r²SCAN gives InY4N5 (space group #166) a formation energy of -1.6 eV/atom.
r2SCAN+D3(BJ) gives Al2NP (space group P3m1) a volume of 14 Å³/atom.
rSCAN predicts that MoW2N3 (space group #187) has a volume of 10 Å³/atom.
PBE predicts that Sn3Si2Ge5 (space group #160) (-0.8% uniaxial strain parallel to [0001]) has a lattice constant a of 4.225 Å, a lattice constant c of 51.52 Å, a density of 4.849 g/cm³, a mean distance to the nearest neighbour of 2.537 Å, a shortest distance from Si to its first shell of neighbours of 2.428 Å and a longest distance from Si to its first shell of neighbours of 2.624 Å.
SevenNet-l3i5 (machine-learned potential) gives Nb2TaCP2 (space group #8) a lowest optical phonon at the zone centre (negative if imaginary) of 106.0 cm⁻¹.
r²SCAN gives a two-dimensional (2D) nanosheet of tungsten disulfide an electron affinity of 4.0 eV.
PBE predicts that CaTi4S8 (space group R-3m) (-2% uniaxial strain along [11-20]) has a lattice constant a of 6.845 Å, a lattice constant c of 20.52 Å, a density of 2.957 g/cm³, a mean distance to the nearest neighbour of 2.454 Å, a shortest distance from Ca to its first shell of neighbours of 2.791 Å and a longest distance from Ca to its first shell of neighbours of 2.794 Å.
PBE gives Co (space group Im-3m) a density of 8.849 g/cm³, a mean distance to the nearest neighbour of 2.431 Å, a lattice constant a of 2.807 Å and a mean distance from the Co site to its 8 nearest neighbours of 2.431 Å. In experiments on it, a = 2.82 Å (bcc). In experiments on Co (hexagonal, P63/mmc), the density is 8.9 g/cm³ (298 K).